Computed values

*CHC(O)CCHCO → *CHC(O)CCHC + *O over Ir(100); RPBE//rev-vdW-DF2; transition-state energy relative to the adsorbed reactant: 1.30 eV
gas-phase dissociation SeMe(NHtBu)⁺ → SeMe + NHtBu⁺ (rearranged); ωB97M-V//ωB97X-D3(BJ) (remark: not checked against measurements; the ion is at best metastable); ΔE_diss(0 K): -0.14 eV
O vacancy near the amorphous ZrO2/amorphous SiO2 interface, layer: amorphous SiO2, distance from interface 2: 1.4 Å, bonded atoms: 2 Si + 1 Zr; HSE06 (remark: one site in one model; a metastable level; this method missed its lab check; includes rebonding); vertical trap level ET − EV(a-ZrO2) for charge +1 → 0: 5.07 eV; reorganization energy in the final charge state, q = +1 → 0: 1.99 eV; vertical trap level ET − EV(a-ZrO2) for charge 0 → +1: 1.16 eV; reorganization energy in the final charge state, q = 0 → +1: 1.92 eV; configuration coordinate displacement ΔQ for the +1/0 transition: 13.9 amu^½ Å
tetragonal P42/nmc ZrO2 co-doped with Al on 3.12% of cation sites and H on 1.56% of anion sites, no applied stress, one SQS realization with cell contents Zr31AlO63H; HSE06 on r2SCAN+rVV10 geometries (remark: not checked against measurements); energy of the highest filled state with respect to the polar Pca2_1 phase's, with the anions as the alignment reference: -0.14 eV; E_CBM − E_CBM(polar Pca21 phase), aligned at the anions: 0.19 eV
Ge-Ge bond oxidation by aqueous Br2 in wet etching of germanium (modeled as a Ge(GeH3)(OH)2-GeH3 cluster), oxidation in a single elementary step, 1 molar etchant, 3 more waters included explicitly; ωB97M-V/SMD//B3LYP-D4 (remark: this method missed its lab check; the change with temperature is unreliable; ωB97M-V's barriers for Ge and SiGe are far above those from measured etch rates); Δ‡G at 80 °C (greatest increase from the reactants or any preceding local minimum): 95.4 kJ mol⁻¹; log₁₀(k_TST/s⁻¹) per bond (80 °C, [etchant] = 1 M): -1.2
reaction Ru(cyclo[C(CHCH3)CHCHCHCH])(EtCp)* → Ru(EtCp)* + cyclo[C(CHCH3)CHCHCHCH]* on Ru(0001); harmonic transition-state theory on optB88-vdW//rev-vdW-DF2 (remark: the same calculation in rev-vdW-DF2 missed its lab check on barriers; an adsorbate's ring lies on the surface, and has nearly left its metal); log10(kf/s⁻¹) at 200 °C: 12.5; log10(kf/s⁻¹) at 300 °C: 12.7; log10(kf/s⁻¹) at 400 °C: 12.8
amorphous SiO2 with an OH coverage of 4.1 nm⁻², etch step (*O)3SiF + HF(g) + NH3(g) → (*O)2SiF2 + *OH + NH3(g) (HF breaking the Si-O back bond, with NH3 as the proton's relay), initial bond lengths at one Si site: Si–F 1.59 Å, Si–O 1.60, 1.63, 1.63 Å, cell area 1.45 nm²; r2SCAN+rVV10 (remark: not checked against measurements; one patch of a glass that a learned potential made; one site of one small amorphous model; the reference surface relaxed to a lower form; the surface is metastable, as it has a lower form); net reaction energy including product desorption, relative to the separated reactants: -1.08 eV; energy of reaction at the most favorable site found, from isolated reactants to desorbed products: -1.66 eV; ΔE from separated reactants to adsorbed products, prior to desorption: -1.84 eV
O vacancy close to the SiO2/Si0.25Ge0.75(001) interface, with unstrained Si0.25Ge0.75, 0.1 Å into the Si0.25Ge0.75 from interface 1, total charge 0, reaction: Si-Si + HF → Si-F + H-Si; r2SCAN + harmonic transition-state theory (remark: one path at one site in one model; an end point may not be fully relaxed; the path dips below its start; only H's modes are counted; no tunnelling; not checked against measurements); forward H/D kinetic isotope effect at 125 °C: 4.0; forward H/D kinetic isotope effect at 400 °C: 2.5